Computed values

Compound & Space group & Method & √⟨u²⟩ per Cartesian component for Ga at 0 K [Å] & √⟨u²⟩ per Cartesian component for V at 0 K [Å] & √⟨u²⟩ per Cartesian component for O at 0 K [Å] \\
\hline
monoclinic GaV$_{2}$O$_{5}$ & C2/c, monoclinic & r2SCAN+U & 0.036 & 0.041 & 0.058 \\